DFT-r2SCAN run on Ca2AgZn4Ge3 (space group P-4m2, tetragonal), Vac_Ge[0] (5-fold site), 30-atom host supercell finished: mean outward shift of the defect site's first shell of neighbours = -0.123 Å, largest shift of a host atom = 0.170 Å
DFT-r2SCAN run on Hf3ZrTiN5 (space group R3m, rhombohedral), Vac_Zr[0], 40-atom host supercell finished: mean outward shift of the defect site's first shell of neighbours = 0.065 Å, largest shift of a host atom = 0.085 Å
DFT-r2SCAN run on MgCd2Zn2Se5 (space group R3m, rhombohedral), Vac_Cd[0] (site 1 of 2), 40-atom host supercell finished: mean outward shift of the defect site's first shell of neighbours = -0.201 Å, largest shift of a host atom = 0.216 Å
DFT-r2SCAN run on Ni3GeSe4 (space group I-42m, tetragonal), Se_Ge[0], 32-atom host supercell finished: mean outward shift of the defect site's first shell of neighbours = 0.160 Å, largest shift of a host atom = 0.176 Å